Calculated properties

Within GGA-PBEsol, a (100) slab of BaZnTiSe4 in P4/nbm, no. 125 (film thickness 12.2 Å) is found to have a surface energy of 0.23 J/m2.
Rb substituting for Ba (Rb(Ba)) in BaPtAuAs2 in Cmme, no. 67 (1/6 substitution) was studied in OFR2 (remark: doubtful: it includes the strain energy of another functional's geometry), where its substitution energy equals 2.26 eV.
Within r²SCAN, W substituting for In (W(In)) in rock-salt indium phosphide in Fm-3m, no. 225 (W doping level: 12.5%) is found to have a density of states within about 0.4 eV of the Fermi level of 0.404 states/eV per atom.
Within r2SCAN+D3(BJ), ordered SrSe0.8Te0.2 in I4/m, no. 87 is found to have a hole mass (harmonic mean over directions) of 0.452 m_e.
Within MACE-MPA-0 (machine-learned potential), MgBeZnTe3 in P3m1, no. 156 (remark: without LO-TO splitting) is found to have a top optical phonon of 463 cm-1.
Si substituting for C (Si(C)) (site 3 of 3) in Cu2C3S3 in P-1, no. 2 (Si doping level: 16.7%) was studied in revTPSS, where its density of states within about 0.4 eV of the Fermi level equals 0.251 states/eV per atom.
Au substituting for Mg in MgAg2Zn in Fm-3m (1 in 8) was studied in r²SCAN (remark: doubtful), where its substitution energy equals 0.60 eV.
Within GGA-PBEsol, NiAu2Zn3 in P4/mmm, no. 123 is found to have a volume of 14.0 Å³/atom.
The (100) surface of V2MnPd6 in C2/m (8.1 Å film) was studied in r²SCAN, where its mean distance to the nearest neighbour equals 2.591 Å, its distance between the film's outermost nuclei equals 6.839 Å and its shortest distance between two atoms equals 2.540 Å.
Bi2CuO4 in P4/ncc was studied in HSE (remark: not the ground state; doubtful: it includes the strain energy of another functional's geometry), where its energy of formation equals -1.02 eV/atom.
A neutral Zr vacancy in Zr2RuGa8 in P4/mmm (44-atom cell) was studied in HSE, where its density of states within about 0.4 eV of the Fermi level equals 0.298 states/eV per atom.
Within HSE, a (010) slab of Sc6IrAg5 in Cmmm, no. 65 (film thickness 21.4 Å) is found to have a density of states within about 0.2 eV of the Fermi level of 0.563 states/eV per atom.
The (100) surface of Cu2AlBS4 in I-4 (10.1 Å film) was studied in HSE, where its calculated smallest direct gap equals 1.936 eV.
Within rev-vdW-DF2, a (001) slab of Pb2PdCl6 in P21/c, no. 14 (film thickness 8.1 Å) (remark: doubtful: it includes the strain energy of another functional's geometry) is found to have a surface energy of 0.25 J/m2.
Within r2SCAN+rVV10, a (10-10) slab of Fe2Co3Ga in P-3m1, no. 164 (film thickness 3.4 Å) is found to have a net moment of 1.86 μB/atom.
A (010) slab of ordered Hg0.25Zn0.75S0.25Se0.75 in Cm, no. 8 (film thickness 4.0 Å) was studied in GGA-PBEsol, where its electron affinity equals 3.72 eV.
Within HSE12s, a neutral Pt-on-Ti antisite defect (Pt(Ti)) (6-fold site) in Ti6PtGe2 in P-62m, no. 189 (27 atoms per supercell) is found to have a density of states within about 0.4 eV of the Fermi level of 0.694 states/eV per atom.
A (100) slab of Ta3Pd in Cmmm, no. 65 (film thickness 8.6 Å) was studied in DFT-LDA, where its density of states within about 0.2 eV of the Fermi level equals 1.066 states/eV per atom.
Within DFT-LDA, Ge in I4/mmm is found to have a highest zone-centre vibration of the computed cell of 299.2 cm⁻¹.
Mn substituting for Co (Mn(Co)) in U2Co2Al in P4/mbm, no. 127 (1/12 substitution) was studied in DFT-LDA (remark: doubtful: it includes the strain energy of another functional's geometry), where its substitution energy equals 0.12 eV.
Within BEEF-vdW, a neutral Zn-site vacancy (V(Zn)) (site 1 of 3) in ZrPt6Zn5 in C2/m, no. 12 (36 atoms per supercell) (remark: doubtful) is found to have a density of states within about 0.4 eV of the Fermi level of 0.263 states/eV per atom.
Ga2SSe2 in Cm, no. 8 was studied in GGA-PBEsol, where its hole mass (harmonic mean over directions) equals 0.756 m_e, its shear modulus (Hill average) equals 21.00 GPa, its Young's modulus (Hill average) equals 52.11 GPa, its Poisson's ratio (Hill average) equals 0.241 and its longitudinal speed of sound in a polycrystal equals 3.633 km/s.
The neutral Pt self-interstitial (Pt(i)) in SrLaPt2P2 in P63/mmc, no. 194 (48 atoms per supercell) was studied in r²SCAN, where its largest shift of a host atom equals 0.334 Å.
A (0001) slab of NiCu2 in P-3m1, no. 164 (film thickness 12.2 Å) was studied in EAM (force field), where its surface energy equals 2.05 J/m2.